1. otherwise Cl-covered Si(001)-2×1, reaction Si(SiH3)4(g) → Si(SiH3)3* + SiH3* (dissociative adsorption) at the two atoms of one dimer (bare Si and bare Si), 2.36 nm² cell: RPBE//r2SCAN+rVV10 (remark: not checked against measurements) adsorption energy before reaction (negative if bound) 0.36 eV, reaction energy (from the separated reactants to the product) 0.29 eV
2. monolayer h-BN, reaction HfCl4 → HfCl3* + Cl* (dissociative adsorption), 1.35 nm² cell: HSE06-D3(BJ)//r2SCAN+rVV10 (remark: not checked against measurements) adsorption energy before reaction (negative if bound) -0.52 eV, reaction energy (from the separated reactants to the product) 2.09 eV
3. a-InGaZnO4 surface with an areal OH density of 6.9 × 10¹⁴ cm⁻², reaction O-H* + SiCl4 → O-SiCl3* + HCl (first ligand exchange), 1.16 nm² cell: HSE06-D3(BJ)//r2SCAN+rVV10 (remark: not checked against measurements; one patch of a glass that a learned potential made) adsorption energy before reaction (negative if bound) -1.22 eV, reaction energy (from the separated reactants to the separated products) -1.05 eV, reaction energy (from the separated reactants to the adsorbed products, before desorption) -1.37 eV, desorption energy of the gaseous product 0.32 eV
4. clean (2×4)-reconstructed (001) surface of InP with mixed dimers, reaction Ga(C2H5)3(g) → Ga(C2H5)2* + C2H5* (dissociative adsorption; Ga(C2H5)2 goes to the P atom and C2H5 to the In atom) at the two atoms of one dimer (bare In and bare P), 2.77 nm² cell: rev-vdW-DF2//r2SCAN+rVV10 (remark: not checked against measurements) adsorption energy before reaction (negative if bound) -0.92 eV, reaction energy (from the separated reactants to the product) -1.21 eV
5. α-cristobalite SiO2(101) with 4.9 single Si-OH groups per nm², reaction O-H* + PO(OMe)3 → O-PO(OMe)2* + MeOH (first ligand exchange), 1.63 nm² cell: RPBE//r2SCAN+rVV10 (remark: not checked against measurements) adsorption energy before reaction (negative if bound) -0.22 eV, reaction energy (from the separated reactants to the separated products) -0.12 eV, reaction energy (from the separated reactants to the separated products, at the best site found) -0.13 eV, reaction energy (from the separated reactants to the adsorbed products, before desorption) 0.09 eV, desorption energy of the gaseous product -0.21 eV
6. β-Si3N4(0001) with 6.0 OH and 6.0 NH per nm², etch step (*N)2(*NH)SiF + H2O(g) → (*N)2SiF(OH)···*NH2 (H2O adding across the Si-N back bond (to *NH)), 1.50 nm² cell: RPBE//r2SCAN+rVV10 (remark: not checked against measurements; the surface is metastable, as it has a lower form) adsorption energy before reaction (negative if bound) -0.18 eV, reaction energy (from the separated reactants to the product) 1.26 eV
7. clean GaN(10-10) slab, etch step Cl2(g) → Cl (on 1 Ga and 1 N) + Cl (on 1 Ga) (Cl2 breaking its Cl-Cl bond), 0.99 nm² cell: ωB97M-V//r2SCAN+rVV10 (remark: not checked against measurements) adsorption energy before reaction (negative if bound) -0.34 eV, reaction energy (from the separated reactants to the product) -2.47 eV
8. (100) surface of Si0.5Ge0.5 in the 2×1 reconstruction with one H at each end of every dimer, etch step (*Si)2Si(OH)2 + H2O(g) → (*Si)Si(OH)3 + *SiH (H2O breaking the Si-Si back bond; once the site has reacted with 1 H2O), at the Si that starts bonded to O at 1.64, O at 1.65, Si at 2.36 and Si at 2.36 Å, whose 2.36 Å bond breaks, 1.22 nm² cell: HSE06-D3(BJ)//r2SCAN+rVV10 (remark: not checked against measurements; one random arrangement of the alloy) adsorption energy before reaction (negative if bound) -0.50 eV, reaction energy (from the separated reactants to the product) -0.77 eV